DFT results

Task: estimate the DFT-HSE06 result for a tetragonal Fe2IrAl3(110) slab (space group #123) (d_slab = 8.2 Å).
Answer: computed band gap 0.00 eV

Task: estimate the DFT (LDA) result for triclinic Hf3ZrFe4Cu2 (space group #1).
Answer: computed band gap 0.00 eV

Q: What does r2SCAN+D3(BJ)-ATM give for a 2D sheet of monoclinic Hf3S2SeTe3 (space group #8) (2 monolayers)?
A: The computed band gap is 0.00 eV.

Q: What does HSE12 give for an orthorhombic La3Pd(110) slab (space group #63) (d_slab = 11.0 Å)?
A: The computed band gap is 0.00 eV.